Crystal  Symmetry  System  Functional  Remark  Result
zinc-blende GaAs  F-43m  Mg on Ga's site next to Si on Ga's site, charge 0, Cs symmetry, local vibrational mode: the 2nd highest of 6  RPBE at r2SCAN's lattice  -  vibrational wavenumber in the harmonic approximation using a cell with 64 sites and a single k point 382 cm-1
O_i point defect near the interface of a-HfO₂ on a-In₂O₃  -  5.0 Å deep in the a-In₂O₃ layer measured from interface 2, with bonds to 2 In and 1 O when charged +2, and to 3 In when charged -2  r2SCAN  one site in one model; one charge is only metastable; the glass itself may hold the carrier; includes a wider rearrangement of the stack; the defect moves or rebonds away from this site; not converged with the cell's size; the same calculation in HSE06 missed its lab check  Et − Ev (0/-1), a-In₂O₃ 1.40 eV; Et − Ev (0/-2), a-In₂O₃ 1.17 eV
zinc blende ZnO with Ga on 4.17% of the cation sites and compensating vacancies on 2.08% of the cation sites  -  stress-free, one quasi-random Zn45Ga2O48 cell  PBEsol  -  a-axis lattice parameter 4.546 Å
quartz (SiO₂)  P3₂21  Zr_Si-B_Si associate, q = 0, S = 1/2, approximately C1 symmetry  r2SCAN on HSE06 geometries  -  spin population summed over all B atoms -0.01 electrons; spin population summed over all O atoms 1.01 electrons; spin population summed over all Si atoms 0.00 electrons; spin population summed over all Zr atoms 0.00 electrons